DFT results

Q: What does harmonic transition-state theory on optB88-vdW//rev-vdW-DF2 give for Ni(CO)(ads) → Ni(ads) + CO(ads) on NiAl(110), mixed Al/Ni termination, Al(CH3) precoverage 4.3 nm⁻² (periodic surface cell of 0.94 square nanometres) (remark: the same calculation in rev-vdW-DF2 missed its lab check on clean surfaces' barriers; the barrier may be too high, as the path starts above the reactants' lowest state)?
A: The base-10 logarithm of the forward reaction rate constant in s⁻¹ at 200 °C is -6.6, the base-10 logarithm of the forward reaction rate constant in s⁻¹ at 300 °C is -3.2, the base-10 logarithm of the forward reaction rate constant in s⁻¹ at 400 °C is -0.8 and the lg(k_rev/s⁻¹) at 300 °C, site-normalised, unit coverages is 1.8.

Q: What does harmonic transition-state theory on rev-vdW-DF2 give for the surface reaction SiH4* + F* ⟶ SiH3* + HF* over Si-terminated Mo3Si(110) with 17.7 nm⁻² of preadsorbed F (periodic surface cell of 1.35 square nanometres) (remark: this method missed its lab check on clean surfaces' barriers; the surface itself rearranges; it may split as it lands; the layer rearranges into a higher form than its reference, and a lower one may exist; only an estimate, as no saddle converged)?
A: The log10 of the forward rate coefficient in s⁻¹ per surface site at 200 °C, for unit coverages of the reactants is -15.4, the log10 of the forward rate coefficient in s⁻¹ per surface site at 300 °C, for unit coverages of the reactants is -10.6 and the log10 of the forward rate coefficient in s⁻¹ per surface site at 400 °C, for unit coverages of the reactants is -7.2.

Task: estimate the harmonic transition-state theory on rev-vdW-DF2 result for PCH3* → CH3* + P* on Al/Cu-terminated θ-CuAl2(101) (remark: this method missed its lab check on barriers).
Answer: base-10 logarithm of the forward reaction rate constant in s⁻¹ at 200 °C 1.4, base-10 logarithm of the forward reaction rate constant in s⁻¹ at 300 °C 3.3, base-10 logarithm of the forward reaction rate constant in s⁻¹ at 400 °C 4.7 and lg(k_rev/s⁻¹) at 300 °C, site-normalised, unit coverages 1.4

Task: estimate the harmonic transition-state theory on RPBE//rev-vdW-DF2 result for the reaction HCOOH* → CHOH* + O* on Ir(211) precovered with 9.1 CO per nm² (1.09 nm² cell) (remark: the barrier may be too high, as the path starts above the reactants' lowest state; the reactant is unbound in this method, so this means little).
Answer: base-10 logarithm of the forward reaction rate constant in s⁻¹ at 200 °C -6.1, base-10 logarithm of the forward reaction rate constant in s⁻¹ at 300 °C -2.9 and base-10 logarithm of the forward reaction rate constant in s⁻¹ at 400 °C -0.6

Task: estimate the harmonic transition-state theory on r2SCAN+rVV10//rev-vdW-DF2 result for the reaction SiH2Cl2* → SiH2Cl* + Cl* on Si-terminated MnP-type RhSi(011) (axes b < a < c) precovered with 10.1 F per nm² (1.58 nm² cell) (remark: the same calculation in rev-vdW-DF2 missed its lab check on clean surfaces' barriers; the surface itself rearranges; the layer rearranges into a lower form than its reference; the layer has a lower arrangement that the search missed; counts from the reactant's rearranged layer; the top may be too high, as its layer is in a higher form than the reactant's; may include a further rebuilding of the surface; only an estimate, as no saddle converged).
Answer: base-10 logarithm of the forward reaction rate constant in s⁻¹ at 200 °C 10.2, base-10 logarithm of the forward reaction rate constant in s⁻¹ at 300 °C 10.5 and base-10 logarithm of the forward reaction rate constant in s⁻¹ at 400 °C 10.8

Task: estimate the harmonic transition-state theory on optB88-vdW//rev-vdW-DF2 result for MoO2I* → MoO2* + I* on the Mo/Si-terminated (110) surface of tetragonal MoSi2 (remark: the same calculation in rev-vdW-DF2 missed its lab check on barriers; the saddle has no imaginary mode on a rigid slab).
Answer: base-10 logarithm of the forward reaction rate constant in s⁻¹ at 200 °C 7.2, base-10 logarithm of the forward reaction rate constant in s⁻¹ at 300 °C 8.1, base-10 logarithm of the forward reaction rate constant in s⁻¹ at 400 °C 8.8 and lg(k_rev/s⁻¹) at 300 °C, site-normalised, unit coverages 9.2

Task: estimate the harmonic transition-state theory on RPBE//rev-vdW-DF2 result for TiI4* + Si* → SiI* + TiI3* on Ti5Si3(0001) (mixed Si/Ti termination) (remark: the program warned about an electronic state; only an estimate, as no saddle converged).
Answer: log10 of the forward rate coefficient in s⁻¹ per surface site at 200 °C, for unit coverages of the reactants 7.7, log10 of the forward rate coefficient in s⁻¹ per surface site at 300 °C, for unit coverages of the reactants 8.5, log10 of the forward rate coefficient in s⁻¹ per surface site at 400 °C, for unit coverages of the reactants 9.1 and lg(k_rev/s⁻¹) at 300 °C, site-normalised, unit coverages -2.2

Q: What does harmonic transition-state theory on r2SCAN+rVV10//rev-vdW-DF2 give for the reaction MoO2Br2* + Zn* → MoO2Br* + ZnBr* on Mo(110) precovered with 14.3 Zn per nm² (1.12 nm² cell) (remark: the same calculation in rev-vdW-DF2 missed its lab check on clean surfaces' barriers; may be too fast, as any rise to the separated fragments isn't counted)?
A: The log10 of the forward rate coefficient in s⁻¹ per surface site at 200 °C, for unit coverages of the reactants is 13.0, the log10 of the forward rate coefficient in s⁻¹ per surface site at 300 °C, for unit coverages of the reactants is 13.1 and the log10 of the forward rate coefficient in s⁻¹ per surface site at 400 °C, for unit coverages of the reactants is 13.1.

Q: What does harmonic transition-state theory on RPBE//rev-vdW-DF2 give for the reaction Ni(acac)2* → Ni(CH3C(O)CHC(CH2)O)(acac)* + H* on Ni/Si-terminated NiSi(111) precovered with 3.9 CH3 per nm² (1.54 nm² cell, acac: acetylacetonate) (remark: may be too fast, as any rise to the separated fragments isn't counted; the reactant is unbound in this method, so this means little)?
A: The base-10 logarithm of the forward reaction rate constant in s⁻¹ at 200 °C is 0.6, the base-10 logarithm of the forward reaction rate constant in s⁻¹ at 300 °C is 2.8 and the base-10 logarithm of the forward reaction rate constant in s⁻¹ at 400 °C is 4.3.

Task: estimate the harmonic transition-state theory on r2SCAN+rVV10//rev-vdW-DF2 result for the reaction SiH3N(CH3)2* → N(CH3)2* + SiH3* on Si-terminated C54-TiSi2(111) precovered with 17.6 Ti per nm² (1.36 nm² cell) (remark: the same calculation in rev-vdW-DF2 missed its lab check on clean surfaces' barriers; the program warned about an electronic state; an adsorbed state may be short-lived; it may split as it lands; may be too fast, as any rise to the separated fragments isn't counted).
Answer: base-10 logarithm of the forward reaction rate constant in s⁻¹ at 200 °C 11.1, base-10 logarithm of the forward reaction rate constant in s⁻¹ at 300 °C 11.5 and base-10 logarithm of the forward reaction rate constant in s⁻¹ at 400 °C 11.7

Q: What does harmonic transition-state theory on RPBE//rev-vdW-DF2 give for the dissociation of adsorbed CH3CHCH2 into adsorbed CH3CHCH and H on the Al/Ru-terminated RuAl(110) surface?
A: The base-10 logarithm of the forward reaction rate constant in s⁻¹ at 200 °C is 11.3, the base-10 logarithm of the forward reaction rate constant in s⁻¹ at 300 °C is 11.6, the base-10 logarithm of the forward reaction rate constant in s⁻¹ at 400 °C is 11.9, the lg(k_rev/s⁻¹) at 300 °C, site-normalised, unit coverages is 9.1 and the log10 of the reactive sticking coefficient at 300 °C is -1.9.

Task: estimate the harmonic transition-state theory on rev-vdW-DF2 result for the dissociation of adsorbed CH3I into adsorbed CH3 and I on Pt(111) (remark: this method missed its lab check on barriers).
Answer: base-10 logarithm of the forward reaction rate constant in s⁻¹ at 200 °C 6.9, base-10 logarithm of the forward reaction rate constant in s⁻¹ at 300 °C 7.9, base-10 logarithm of the forward reaction rate constant in s⁻¹ at 400 °C 8.7, lg(k_rev/s⁻¹) at 300 °C, site-normalised, unit coverages -3.2 and log10 of the reactive sticking coefficient at 300 °C 0.0